La₃RhAl₃Sn₂ (P6̄2m) by r2SCAN → mass per unit volume 6.245 g cm⁻³, mean NN distance 2.897 Å, unit cell dimension a 7.526 Å, cell length c 4.542 Å, mean bond length between the Al site and its 6 nearest neighbours 2.869 Å